trigonal AuCu$_{3}$Sn$_{4}$ in P-3m1, trigonal
functional: SevenNet-l3i5 (machine-learned potential)
bulk modulus: 74 GPa

monoclinic Sb$_{6}$SSe$_{4}$Te$_{4}$ in Cm, monoclinic
functional: PET-MAD-S 1.6+D3(BJ) (machine-learned potential)
bulk modulus: 30 GPa

bcc tantalum
functional: DFT (PBEsol)
bulk modulus: 210 GPa
measured: bulk modulus = 196.3 GPa (bcc, polycrystal, 298 K)

trigonal CrMoCN in P3m1, trigonal
functional: PET-OMat-S (machine-learned potential)
bulk modulus: 302 GPa

tetragonal RuFe$_{2}$Pd in P4/mmm, tetragonal
functional: MACE-MPA-0 (machine-learned potential)
remark: not the ground state
bulk modulus: 167 GPa

orthorhombic CaCdS$_{2}$O$_{8}$ in Amm2, orthorhombic
functional: DFT (PBEsol)
bulk modulus: 74 GPa

CuAu-ordered InGaP2 in P-4m2
functional: MACE-MPA-0 (machine-learned potential)
bulk modulus: 74 GPa

trigonal Rh$_{3}$Co$_{7}$ in P3m1, trigonal
functional: SevenNet-l3i5 (machine-learned potential)
bulk modulus: 189 GPa

orthorhombic TiTaW$_{2}$ in Cmm2, orthorhombic
functional: SevenNet-0 (machine-learned potential)
bulk modulus: 202 GPa

rock-salt tin telluride in Fm-3m, cubic
functional: DFT (PBEsol)
bulk modulus: 49 GPa
measured: bulk modulus = 45.7 GPa (cubic, single crystal, 80 K, from single-crystal elastic constants)

rock-salt yttrium nitride
functional: r2SCAN meta-GGA
bulk modulus: 170 GPa

monoclinic Cd$_{5}$HgS$_{3}$Te$_{3}$ in Pm, monoclinic
functional: Stillinger-Weber (force field)
bulk modulus: 50 GPa

Mg3CdO4 in Pm-3m
functional: DFT (PBEsol)
bulk modulus: 153 GPa

SnGeSiN4 in P21/m
functional: DFT-LDA
bulk modulus: 186 GPa

Nb2Br3Cl5 in P1
functional: PBE+D3(BJ)
bulk modulus: 16 GPa

monoclinic AlGa2InO8Zn2 in C2/m
functional: MACE-MPA-0+D3(BJ) (machine-learned potential)
bulk modulus: 170 GPa